Rb3Ru2Cl9 in No. 194; r²SCAN+rVV10; highest phonon frequency: 351 cm-1; mean phonon frequency: 166 cm-1; Debye temperature of the mean phonon frequency: 318 K; widest phonon gap: 32 cm-1; zero point energy: 30.8 meV/atom; isochoric specific heat at 298 K: 0.419 J/(g K)